Simulation summary

Calculations on zinc blende GaN with Li on 8.33% of the cation sites and Ta on 8.33% of the cation sites (stress-free, one quasi-random Ga40Li4Ta4N48 cell) with r2SCAN+rVV10 yield an effective coordination number of N of 3.9 and an average bond distance of N to its bonded neighbors of 1.952 Å.
Calculations on the band of the O-H stretch of OH bonded to Si (2 modes per cell) at the reacting site before the step O-H* + HfCl4 → O-HfCl3* + HCl on (101) surface of low cristobalite (SiO$_{2}$) carrying 2.4 Me3SiO and 2.4 OH groups per nm² (cell area 1.6 nm²) with GGA-PBEsol (remark: such values missed their lab check in r2SCAN+rVV10; one of several forms of this termination) yield an intensity-weighted average harmonic wavenumber of 3686 1/cm.
With GGA-PBEsol, we obtain for interstitial oxygen at the (112)/[1-10] symmetric tilt boundary in MoSi$_{2}$ (C11b structure) (solute coverage of one atom per 0.82 nm²) (remark: not checked against measurements) a Rice-Wang embrittlement energy per solute atom, signed negative for embrittlers and positive for cohesion enhancers, solute not redistributed after cleavage of -1.81 eV.
With r2SCAN molecular dynamics, we obtain for the recoil ejection of Cl from the surface of initially bare Ge(100), with buckled dimers (p(2×2)), then modified (added Cl: 4.7 per nm²) (kick along the outward normal to the Cl atom, which has 1 Cl-Ge bond to the surface and is outermost, 1.28 nm² cell at 0 K, one trajectory after a recoil of 4.054 eV) an atomic-sphere-projected spin magnetic moment of the chlorine at 13.15 fs into the trajectory of 0.00 μ_B, an atomic-sphere-projected spin magnetic moment of the chlorine at 25.11 fs into the trajectory of 0.00 μ_B, an atomic-sphere-projected spin magnetic moment of the chlorine at 43.21 fs into the trajectory of 0.00 μ_B, an atomic-sphere-projected spin magnetic moment of the chlorine at 67.1 fs into the trajectory of 0.44 μ_B and an atomic-sphere-projected spin magnetic moment of the chlorine at 93.89 fs into the trajectory of 0.50 μ_B.
Calculations on interstitial Cu at the core of the 30° Shockley partial dislocation with In core atoms in InP in F-43m, #216 (Burgers vector 1/6⟨112⟩, line along ⟨110⟩, glide plane (111), core structure: glide set, with its core atoms paired along the line, one defect per 16.7 Å of line) with dielectric-dependent r2SCAN hybrid on r2SCAN geometries (remark: the same calculation in r2SCAN missed its lab check in Si; includes the potential of a charged line, which depends on the cell) yield a segregation energy to the dislocation for charge state +1, sign chosen so that positive means attraction of 0.43 eV.
Calculations on TaH3(cyclo[CCHCHCHCH])Cp adsorbed on N-terminated ε-TaN(10-11) with r2SCAN+rVV10//rev-vdW-DF2 (remark: the same calculation in rev-vdW-DF2 missed its lab check; an adsorbate's ring lies on the surface, and has nearly left its metal) yield a ΔE$_{f}$ (vs. Ta(s), CH$_{4}$(g), H$_{2}$(g)) of 6.57 eV.
Calculations on the ligand transfer F* + AlCl(CH3)2 → CH3* + AlFCl(CH3), which hands CH3 to a top La atom (originally bonded to 9 F; already with 2 CH3 in place of as many F) on LaF$_{3}$(0001) (1.33 nm² surface cell) with r2SCAN+rVV10 (remark: the ligand ends on another atom) yield a zero-point vibrational energy correction to the overall reaction energy, separated reactants to separated products of -0.02 eV.
With PW6B95-D3(BJ)//ωB97X-D3(BJ), we obtain for the gas-phase oxidative addition Rh(CH2CHCH2)(CO)2 + GeH4 → RhH(CH2CHCH2)(GeH3)(CO)2 (remark: the same calculation in ωB97M-V missed its lab check on activation energies; part of the path wasn't followed, so the barrier may be higher) an enthalpy barrier at 298 K for the singlet channel relative to the free reactants of 16.3 kJ mol⁻¹.
With DD-r2SCAN, we obtain for the ($\mathrm{C_{Si}}$–$\mathrm{C_{Si}}$) defect complex in beta-Si$_{3}$N$_{4}$ (spin-polarized, total moment 1 μB at charge state +1 and 0 μB at charge state 0, not the lowest-energy structure but a metastable one at charge state 0) (remark: the pair isn't bound at some charges; such values missed their lab check) a structural relaxation energy of the q = +1 state from the atomic positions of the q = 0 state of 1.07 eV, an electron–phonon coupling strength (Huang–Rhys factor) in charge state +1, from the geometry of charge state 0 of 12, an effective mode energy in charge state +1, one-dimensional +1/0 configuration coordinate of 83 meV, a structural relaxation energy of the q = 0 state from the atomic positions of the q = +1 state of 1.09 eV, an electron–phonon coupling strength (Huang–Rhys factor) in charge state 0, from the geometry of charge state +1 of 11 and an effective mode energy in charge state 0, one-dimensional +1/0 configuration coordinate of 91 meV.
Calculations on the point defect $\mathrm{Pt_{Zn}}$ in ordered Mg$_{0.5}$Zn$_{0.5}$O in Pmc2$_{1}$, #26 (alloy with an ordered atomic arrangement) with r²SCAN yield a Bader charge of the Pt atom in charge state +2 of 1.39 e, a Bader charge of the Pt atom in charge state +1 of 1.08 e, a Bader charge of the Pt atom in charge state 0 of 0.67 e, a Bader charge of the Pt atom in charge state -1 of 0.22 e and a Bader charge of the Pt atom in charge state -2 of -0.43 e.
Calculations on an In atom (bonded to 6 O; 3.75 Å from the defect) at interstitial H (charge +1; as a hydroxyl; nearest metals Ga at 2.5 Å, Ga at 2.7 Å, Ga at 2.7 Å, In at 2.7 Å and Ga at 3.3 Å) in a-InGaO (In:Ga = 1:2) with LAK on r2SCAN geometries (remark: such values missed their lab check, which had only other elements; a learned potential made the glass; the sign means little, as η is near 1) yield a ¹¹⁵In quadrupole coupling C_Q (eQV_zz/h) of -298 MHz.
With PBEsol ΔSCF on r2SCAN+rVV10 geometries, we obtain for an F atom (in F4W; bonded to W, and to Al of the surface; one of 2 alike) of the adsorbed product of the step WF5* → WF4* + F* (earlier: WF6 dissociates at its bond to F) on bare α-Al2O3(0001) (coverage 0.73 per nm²) (remark: not checked against measurements; the product may have lower forms) a F 1s XPS chemical shift referenced to the F atom bonded to W in the free WF$_{6}$ molecule of -1.67 eV.
With ωB97M-V/SMD//B3LYP-D4 with 12 explicit outer waters, we obtain for the aqueous-phase deprotonation [Co(C$_{2}$HO$_{4}$)(H$_{2}$O)$_{5}$]²⁺ → [Co(C$_{2}$O$_{4}$)(H$_{2}$O)$_{4}$]⁺ + H⁺ + H$_{2}$O (ligand, in any protonation state: oxalate) (remark: this method missed its lab check; the method's mean absolute error on like measurements is 1.6 log units; a structure keeps a stray imaginary mode) a negative base-10 logarithm of the acid dissociation constant at 25 °C of -6.1 and a standard Gibbs energy of reaction (Δ$_{r}$G°) at 25 °C of -34.6 kJ mol⁻¹.
Calculations on the ligand transfer F* + SiFCl3 → Cl* + SiF2Cl2, which hands Cl to a top Zn atom (originally bonded to 4 F and 1 O) on fluorinated wz-ZnO(10-10), 11.9 F nm⁻² (1.34 nm² surface cell) with ωB97M-V//r2SCAN+rVV10 (remark: not checked against measurements; the surface is metastable, as it has a lower form) yield a ΔE$_{ads}$ before reaction (negative if bound) of -0.52 eV, an energy of the separated products relative to the separated reactants of -1.07 eV, a reaction energy before product desorption, relative to the separated reactants of -1.57 eV and an E$_{des}$ of the gaseous product of 0.50 eV.
Calculations on an O atom (neighbours Ga at 1.85 Å (which has 4 O), Ga at 1.90 Å (4 O), Zn at 2.19 Å (5 O), Ga at 2.26 Å (5 O); 3.11 Å from the defect) at an O vacancy with one H 3.9 Å away (charge -1; as H on metal; the missing O was bonded to 1 Ga and 3 Zn; the metals nearest to the vacant site are Ga at 1.6 Å, Zn at 1.6 Å, Ga at 2.0 Å, Ga at 3.2 Å and Ga at 3.3 Å) in In-Ga-Zn oxide (amorphous, 1:3:2 metal atomic ratio) with r²SCAN (remark: not checked against measurements; a learned potential made the glass; it may ionize in a larger cell; metals trap two of the electrons, and in HSE06 such forms are almost never as stable as charge +1; without the cell's charged background, about 0.2 eV higher per unit of positive charge; with the core hole its sign may differ) yield an initial-state O 1s core-level shift (CLS) from the mean O binding energy in the defect-free film of 0.02 eV and an initial-state O 1s core-level binding energy shift relative to the same atom in the defect-free structure of -0.52 eV.
Calculations on the ($\mathrm{La_{Hf}}$–$\mathrm{F_{O}}$) defect complex in HfSiO$_{4}$ in I4$_{1}$/amd, #141 (charge -1, spin 1/2, about Cs symmetry, nucleus: La with 7 O at 2.31 to 2.46 Å and 1 F at 2.42 Å, part of the defect, 4.18 Å from the atom with the most spin) with DD-PBE0 on HSE06 geometries (remark: this charge is never the stable one) yield a site spin magnetisation (Voronoi-cell integration) of 0.000 electrons.
Calculations on the reaction Ru(cymene)(tmm)* → Ru(CH2C(CH)CH2)(cymene)* + H* on Ru(0001) precovered with 7.5 NH per nm² (1.59 nm² cell, cymene: p-cymene, tmm: trimethylenemethane) with harmonic transition-state theory on optB88-vdW//rev-vdW-DF2 (remark: the same calculation in rev-vdW-DF2 missed its lab check on clean surfaces' barriers; the layer has a lower arrangement that the search missed; may be too fast, as any rise to the separated fragments isn't counted) yield a 200 °C forward rate constant, log10(k/s⁻¹) of 3.6, a 300 °C forward rate constant, log10(k/s⁻¹) of 5.1 and a 400 °C forward rate constant, log10(k/s⁻¹) of 6.3.
Calculations on the ligand transfer O* + BBr3 → O-BBr2* + Br*, which hands Br to a top Hf atom (originally bonded to 5 O) on amorphous HfO$_{2}$ at zero adsorbate coverage (1.19 nm² surface cell) with ωB97M-V//r2SCAN+rVV10 (remark: not checked against measurements; one patch of a glass that a learned potential made) yield a ΔE$_{ads}$ before reaction (negative if bound) of -2.60 eV and a ΔE$_{rxn}$ (separated reactants → product) of -3.77 eV.
With r2SCAN+rVV10//rev-vdW-DF2, we obtain for the reaction C2H5* → CH3CH* + H* on Al/Cu-terminated θ-CuAl2(101) (remark: the same calculation in rev-vdW-DF2 missed its lab check) an activation energy (E$_{a}$) relative to the adsorbed reactant state of 1.24 eV.
Calculations on the gas-phase dissociative electron attachment e⁻ + Cu(nacnac)(N2) → Cu(N2)⁻ + nacnac (nacnac: N,N'-dimethyl-2,4-pentanediiminato) with r2SCAN-D4//ωB97X-D3(BJ) (remark: not checked against measurements) yield a 0 K thermochemical threshold energy of 3.34 eV.
Calculations on a bilayer of GaSe-type GaInSe2 (Se-In-Ga-Se from the bottom) on ZrSe2 sliding from AbC AbbA to AbC BccB stacking (registry given bottom first, anions in caps, strained to a shared lattice constant a) with LDA (remark: not checked against measurements; the LDA lacks long-range dispersion) yield an interlayer binding energy (in AbC AbbA stacking) of 12.19 meV/Å².
With PBEsol ΔSCF on r2SCAN+rVV10 geometries, we obtain for a Cl atom (bonded to In, and to Cu of the surface; one of 3 alike) of intact adsorbed InCl3 on bare Cu(111) (coverage 1.14 per nm²) (remark: its lab check passed, but had no case like this; at best metastable, as a reacted form is lower) a binding energy of the Cl 2p3/2 photoemission line (zero at the Fermi level, calibrated using one measured line) of 197.85 eV.
With ωB97X-D3(BJ), we obtain for the reactant complex of the gas-phase insertion MoBr4 + SiH2 → Mo(SiH2Br)Br3 (triplet) a ΔS(298 K, 1 bar) relative to separated reactants of -140.9 J/(mol K), a d(Mo–H) of the additional bond between the reactants of 1.90 Å, a MBO(Mo–H) for the additional bond between reactants 1 and 2 of 0.36, a q$_{Hirshfeld}$ (first reactant fragment) of 0.08 e and a net spin population on the first reactant fragment of 1.96.
With PBEsol on HSE06 geometries, we obtain for the point defect $\mathrm{Be_{Ga}}$ in monoclinic Ga$_{2}$O$_{3}$ (charge +1, spin 1, on the Ga site with 4 O at a mean 1.84 Å, about C1 symmetry, nucleus: Ga with 6 O at 1.92 to 2.15 Å, 2.15 Å from the atom with the most spin, mean of 2 alike) (remark: a lower, rearranged state exists) an e²qQ/h for ⁶⁹Ga of 22.7 MHz and a site spin magnetisation (Voronoi-cell integration) of -0.005 electrons.